DFT results

[rev-vdW-DF2//r2SCAN+rVV10] α-cristobalite SiO2(101) with 4.9 single silanols per nm², reaction O-Co(C5H5)* + MeOH → O-Co(OMe)* + CpH (co-reactant's ligand exchange; following O-H* + CoCp2 → O-Co(C5H5)* + CpH; the grafted Co is bonded to one O and one OH of the surface), 1.63 nm² cell (remark: r2SCAN+rVV10 missed its lab check on barriers; a spin crossing wasn't calculated; its electronic state is in doubt; the reference surface isn't in its lowest form; the reference surface relaxed to a lower form): activation barrier (from the adsorbed state) = 1.61 eV, overall barrier (largest rise from any state to a later one, desorption included) = 1.87 eV